crystal & space group & system & method & remark & computed band gap [eV] & lab value \\
\hline
HfS3 & P21/m & -4.5% uniaxial strain along [010], other dimensions held & DD-PBE0 & - & 1.26 & unstrained HfS3 (ZrSe3 type, P21/m): optical gap 2.8 eV (optical absorption) \\
rhombohedral ScNaSe₂ & R3m, #160 & - & HISS & - & 2.83 & - \\
BaAl2SiSe6 & P1 & +1.2% biaxial strain in the (010) plane & HSE06 & - & 3.41 & - \\
hexagonal ScCo₃B₂ & P6/mmm, #191 & uniaxial strain ε = +1% along [112̄0] & HSE06 & - & 0.00 & - \\
Zn₂SiO₄-II & - & under 3 GPa pressure & DD-r2SCANH & - & 6.55 & Zn2SiO4 (willemite, R-3) at ambient pressure: band gap 5.4 eV \\
CaAgPO4 & I-4 & - & B1WC & - & 3.90 & - \\
tetragonal Mo₂Ag₂Cu & I4mm, #107 & uniaxial strain ε = +2.4% along [001] & vdW-DF-cx & - & 0.00 & - \\
orthorhombic ordered AlP₀.₅Sb₀.₅ & Pmn2₁, #31 & keeping the Ga₂PSb lattice & HSE06 & - & 1.12 & - \\
cubic Ti₂NbGa & Fm3̄m, #225 & - & PBEsol & - & 0.00 & - \\
tetragonal Sc₂Zn & I4/mmm, #139 & - & HSE06 & - & 0.00 & - \\
trigonal Sc₂MnCo₂Sn & P3̄m1, #164 & - & AM05 & - & 0.00 & - \\
tetragonal CsIF & I4/mmm, #139 & - & r2SCAN+rVV10 & - & 2.28 & - \\
cubic BAs & F-43m & +2% uniaxial strain along [001], other dimensions held & GW (G₀W₀@PBEsol) & - & 1.67 & unstrained BAs (zincblende, F-43m): band gap 1.82 eV \\
tetragonal Rb₂GeF₄Br₂ & I4/mmm, #139 & - & HSE06 & - & 5.36 & - \\
ZrAl & Pnma & - & r2SCAN+SOC & - & 0.00 & ZrAl (Cmcm): band gap 0 eV (metallic, no gap) \\
ZnBiI & Cmcm & - & r2SCAN+D3(BJ)-ATM & - & 0.20 & - \\
monoclinic Sc₃HfZr₂Ni₆ & C2/m, #12 & (001) biaxial strain, ε = -1% & HSE06 & - & 0.00 & - \\
tetragonal Bi₃O₄I & P4/mmm, #123 & - & r2SCANh & - & 2.21 & - \\
Cd5OSe4 & I-4m2 & - & HSE06 & - & 1.20 & - \\
half-Heusler ZrNiGe & F-43m & - & SG4 & - & 0.67 & - \\
tetragonal PtNi₄ & I4/m, #87 & [110] axis strained by -4.5%, remaining dimensions unchanged & N12 & - & 0.00 & - \\
LiNbOsSi & F-43m & - & r²SCAN & - & 0.36 & - \\
rhombohedral CrRu₂Sn & R3̄m, #166 & - & HSE06 & doubtful & 0.28 & - \\
herzenbergite (SnS) & - & (100) biaxial strain, ε = -2% & HSEsol & - & 1.00 & unstrained SnS (orthorhombic, Pnma): band gap 1.1 eV (approximate) \\